Computed values

Crystal  Space group  Method  Remark  Result
TlSbTe2  C2/c, monoclinic  r2SCAN+rVV10  -  heat of formation -0.19 eV per atom
ScMgIn  I4mm  DFT (PBEsol)  the magnetic order is undecided  net magnetic moment μ 0.00 Bohr magnetons per atom